{"compound": "a-InGaZnO4 at a low density of 5.53 g/cm³", "system": "H atom (of a hydroxyl; nearest O at 0.968 and 2.86 Å; its O has Ga at 1.93 Å (which has 4 O), Zn at 2.03 Å (5 O)) at interstitial H (charge -1; as a hydroxyl; nearest metals Ga at 2.4 Å, Zn at 2.5 Å, In at 3.1 Å, Ga at 3.4 Å and Zn at 3.6 Å)", "method": "HSE06 on r2SCAN geometries", "remark": "such values missed their lab check, which had only other elements; a learned potential made the glass; metals trap two of the electrons, and in HSE06 such forms are almost never as stable as charge +1; includes a lasting rearrangement of the glass", "quadrupole coupling C_Q of ²H [MHz]": 0.297, "field-gradient asymmetry η": 0.04}
{"compound": "amorphous In2O3 (a-In2O3)", "system": "H atom (of a hydroxyl; nearest O at 0.996 and 1.80 Å; its O has In at 2.25 Å (which has 5 O), In at 2.30 Å (6 O), In at 2.35 Å (6 O)) at interstitial H (charge +1; as a hydroxyl; nearest metals In at 2.6 Å, In at 2.6 Å, In at 2.9 Å, In at 3.0 Å and In at 3.2 Å)", "method": "HSE06 on r2SCAN geometries", "remark": "such values missed their lab check, which had only other elements; a learned potential made the glass", "quadrupole coupling C_Q of ²H [MHz]": 0.208, "field-gradient asymmetry η": 0.07}
{"compound": "amorphous InGaZnO_x (In/Ga/Zn molar ratio 2/1/3)", "system": "H atom (neighbours Zn at 1.67 Å (which has 3 O), In at 1.96 Å (4 O); nearest O at 2.57 and 2.77 Å) at interstitial H (charge -1; as H on metal; nearest metals Zn at 1.7 Å, In at 2.0 Å, Zn at 3.0 Å, In at 3.0 Å and Zn at 3.5 Å)", "method": "LAK on r2SCAN geometries", "remark": "such values missed their lab check, which had only other elements; a learned potential made the glass; usually not the lowest form at this charge", "quadrupole coupling C_Q of ²H [MHz]": 0.064, "field-gradient asymmetry η": 0.22}